First-principles data

Al₄P₂AsSb in R3m by PBE → calculated widest gap near the Fermi level 0.345 eV, calculated gap between filled and empty levels 0.345 eV
Hf₃Zr₃N₄O₆ in Cm, carbon-for-nitrogen substitution (site 4 of 4), doped with 12.5% carbon by r²SCAN → calculated widest gap near the Fermi level 1.977 eV, calculated gap between filled and empty levels 0.588 eV
LiO₄Br, selenium-for-bromine substitution in a sheet, 1 of 4 replaced by HSE06 → calculated widest gap near the Fermi level 4.161 eV, calculated gap between filled and empty levels 1.095 eV, net spin moment of the cell 1 μB, largest spin moment on one atom 0.222 μB
Na2ZnS2 in Ibam, neutral Zn vacancy, 30-atom cell by PBEsol (remark: doubtful: the moment doesn't fit the electron count, so bands are partly filled on this k-mesh) → calculated widest gap near the Fermi level 2.488 eV, calculated gap between filled and empty levels 0.000 eV
Zr₃PtS₈ in R3̄m, neutral platinum-on-zirconium antisite defect, periodic cell with 24 atoms by PBE0@PBE → calculated widest gap near the Fermi level 1.916 eV, calculated gap between filled and empty levels 1.916 eV
Si₃Ge₃N₈ in Pm by PBEsol → calculated widest gap near the Fermi level 3.234 eV, calculated gap between filled and empty levels 3.234 eV
rock-salt ZnO in Fm-3m by PBE → calculated widest gap near the Fermi level 0.698 eV, calculated gap between filled and empty levels 0.698 eV [measured: ZnO (hexagonal): band gap = 3.3 eV (4 K, direct)]
SnGe₃Si₂N₈ in Pm, neutral tin-on-germanium antisite defect (site 1 of 3), periodic cell with 28 atoms by HSE06@PBE → calculated widest gap near the Fermi level 3.506 eV, calculated gap between filled and empty levels 3.506 eV
Ag₃Cu₅O₄ in P2/m, sodium-for-silver substitution (site 2 of 3), 1 of 6 replaced by PBE → calculated widest gap near the Fermi level 0.455 eV, calculated gap between filled and empty levels 0.455 eV
MgY₂Se₄ in Fd3̄m, hafnium-for-yttrium substitution, doped with 25% hafnium by r²SCAN → calculated widest gap near the Fermi level 1.509 eV, calculated gap between filled and empty levels 0.000 eV
Zn₂SSe in R3m by PBE → calculated widest gap near the Fermi level 1.365 eV, calculated gap between filled and empty levels 1.365 eV
CuGaW₂O₈ in P2, neutral vacancy on the tungsten sublattice (6-fold site), periodic cell with 24 atoms by PBEsol → calculated widest gap near the Fermi level 1.772 eV, calculated gap between filled and empty levels 0.000 eV